First-principles data

LDA run on ordered In0.875Ga0.125Te0.375Se0.625 (P3m1, trigonal), neutral V_Se (site 2 of 5), 48-atom supercell, referenced to the pure elements (remark: doubtful: it includes the strain energy of another functional's geometry) finished: defect formation energy = 2.6 eV
r2SCAN+D3(BJ) run on CuN3C3H4Cl (P-1), neutral Cu interstitial, 24-atom cell, from the pure elements finished: defect formation energy = 2.8 eV